| compound | space group | functional | electron m* at 19° relative to the c axis [m_0] | effective mass of conduction electrons along a direction inclined 19° to the reciprocal lattice vector a* [m_0] | b-axis electron effective mass [m_0] |
|---|---|---|---|---|---|
| Zn3SeS2 | Cc, #9 | r2SCAN | 0.18 | 0.18 | 0.18 |